First-principles data

| Crystal | Symmetry | Case | Method | Result |
|---|---|---|---|---|
| orthorhombic CdLi₂GeSe₂Te₂ | Fmm2, orthorhombic | -1% biaxial strain in the (010) plane | PBEsol | wavenumber of the lowest-lying optical phonon at the Brillouin zone centre (negative if imaginary) 36.43 1/cm |
| rhombohedral Sn₃SeS₅ | R3, rhombohedral | -0.75% uniaxial strain along [11-20] | rVV10 | wavenumber of the lowest-lying optical phonon at the Brillouin zone centre (negative if imaginary) 64.21 1/cm |
| cubic AgSeF₆ | Fm-3m, cubic | - | r²SCAN | wavenumber of the lowest-lying optical phonon at the Brillouin zone centre (negative if imaginary) 24.57 1/cm |
| awaruite (FeNi₃) | - | -2% uniaxial strain along [110] | PBEsol | wavenumber of the lowest-lying optical phonon at the Brillouin zone centre (negative if imaginary) 206.5 1/cm |
| tetragonal Nb₂Ti₂C₃ | I4/mmm, tetragonal | - | PBEsol | wavenumber of the lowest-lying optical phonon at the Brillouin zone centre (negative if imaginary) 212.0 1/cm; ρab (phonon-limited, 300 K) 24.12 μΩ-cm; phonon-limited resistivity along the c axis at 300 K 41.27 μΩ-cm; λe-ph 0.476; mean free path le of conduction electrons at 300 K 4.156 nm |
| CaAs2O6 | C2/m | - | PET-MAD-S 1.6 (machine-learned potential) | wavenumber of the lowest-lying optical phonon at the Brillouin zone centre (negative if imaginary) -169.9 1/cm |
| monoclinic Co₃IrRu₂Ta₂ | C2/m, monoclinic | - | PBEsol | wavenumber of the lowest-lying optical phonon at the Brillouin zone centre (negative if imaginary) 74.23 1/cm; λe-ph 0.365; mean free path le of conduction electrons at 300 K 5.476 nm |
| monoclinic In₃AlNP₃ | Cm, monoclinic | - | optPBE-vdW | wavenumber of the lowest-lying optical phonon at the Brillouin zone centre (negative if imaginary) 53.33 1/cm |
| hexagonal Rh₃W | P6₃/mmc, hexagonal | - | PET-OMat-S (machine-learned potential) | wavenumber of the lowest-lying optical phonon at the Brillouin zone centre (negative if imaginary) 97.08 1/cm |
| lonsdaleite Ge | - | +4.5% shear strain between [0001] and [11-20] | BEEF-vdW | wavenumber of the lowest-lying optical phonon at the Brillouin zone centre (negative if imaginary) 59.47 1/cm |
| tetragonal CdSr₄O₅ | I4/mmm, tetragonal | - | r2SCAN+D4 | wavenumber of the lowest-lying optical phonon at the Brillouin zone centre (negative if imaginary) -50.45 1/cm; one-third of the trace of the high-frequency dielectric tensor 3.940; long-wavelength index of refraction (isotropic average) 1.985; extraordinary minus ordinary refractive index -0.007 |
| rhombohedral Ga₂In₃N₅ | R3m, rhombohedral | - | PBEsol | wavenumber of the lowest-lying optical phonon at the Brillouin zone centre (negative if imaginary) 54.29 1/cm |